Computed values

| crystal | symmetry | method | result |
|---|---|---|---|
| Ir2NiSi2Y | Imma | r2SCAN meta-GGA | rigidity modulus 103 GPa; Young's modulus 263 GPa; Poisson ratio 0.28; ρ 10.8 g/cc; bulk modulus (K) 197 GPa; universal elastic anisotropy (AU) 0.20 |
| GaRu2Sn | Fm-3m | r2SCAN meta-GGA | interband contribution to ε2 at 0.5 eV 16; interband contribution to ε2 at 0.75 eV 4.9; interband contribution to ε2 at 1 eV 2.5; interband contribution to ε2 at 1.25 eV 2.5; interband contribution to ε2 at 1.5 eV 4.0; interband contribution to ε2 at 2 eV 12 |